Calculated properties

At the r²SCAN+rVV10 level, initially bare Cu(111), after adsorbing 9.1 H per nm² (0.66 nm² cell) (remark: from a provisional projection) shows a mean H-Cu ICOHP (added H bonded to 3 Cu, in an hcp hollow) of -1.31 eV and a mean H-Cu bond order ICOBI (added H bonded to 3 Cu, in an hcp hollow) of 0.17.